Computed values

formula & space group & system & method & electron affinity χ [eV] \\
\hline
monoclinic Ag$_{2}$HgGeS$_{3}$Se & Cm & (010) surface plane, 15.9-Å-thick slab & r²SCAN & 5.1 \\